According to DFT (LDA), Sc5GeSe2S3 in C2/m (remark: doubtful: it includes the strain energy of another functional's geometry) has an enthalpy of mixing ΔH_mix from the C2/m end members Sc5GeSe5 and Sc5GeS5 of 12.46 meV atom⁻¹.

At the HSEsol level, a (110)-oriented surface of ZrRuIrAl in F-43m, No. 216 (film thickness 4.4 Å) shows a calculated VBM–CBM gap of 0.00 eV.

According to DFT (r2SCAN), Hf substituting for Ca (15-fold site) in Ca3Cu8Ga3 in P-1 (1 in 6) has a cell length a of 4.158 angstrom, a b lattice parameter of 7.822 angstrom, a lattice constant c of 7.880 angstrom, a mean distance between the dopant and its 15 nearest neighbours of 2.957 angstrom and a relative change in volume per atom of -2.512 %.

At the r2SCAN+rVV10 level, a (101)-oriented surface of Ti5Sb3 in I4/mcm, No. 140 (film thickness 12.0 Å) shows a WF of 4.10 eV.

At the r2SCAN+rVV10 level, a two-dimensional crystal of CoTeBr in C2/m, No. 12 (3-layer slab) shows a conduction band minimum below the vacuum level of 4.49 eV.

At the DFT (PBEsol) level, ScMoO2 in R-3m shows a cell length a of 3.022 angstrom, a lattice constant c of 18.78 angstrom, a mass density of 5.797 g/cm^3, a mean NN distance of 2.037 angstrom and a shortest interatomic distance d_min of 2.029 angstrom.

At the optB86b-vdW level, HfZrNbS6 in P312 (remark: doubtful: it includes the strain energy of another functional's geometry) shows an enthalpy of formation of -1.52 eV per atom.

At the DFT (LDA) level, the point defect Bi_Ge (site 1 of 4) in Ge4C in P-1, No. 2 (1-in-24 replacement) shows a density of states within about 0.4 eV of the Fermi energy of 0.120 states/eV per atom.

According to hybrid DFT (HSE06), the point defect v_Te^0 (2-fold site) in aluminum telluride in I41md, No. 109 (supercell size: 40 atoms) has an average outward relaxation of the first-neighbor shell around the defect of -0.466 angstrom and a maximum host-atom displacement Δr_max of 0.552 angstrom.

At the DFT (r2SCAN) level, a (101)-oriented surface of Ca3Ag2Zn in P4/mmm, No. 123 (film thickness 3.4 Å) shows a WF of 3.03 eV.

At the DFT (r2SCAN) level, Ag3In2Sn2 in C2/m, No. 12 shows a shortest interatomic distance d_min of 2.862 angstrom.

At the DFT (PBEsol) level, the (010) surface of InAlPAs in Cm (4.1 Å film) shows a conduction band minimum below the vacuum level of 3.75 eV.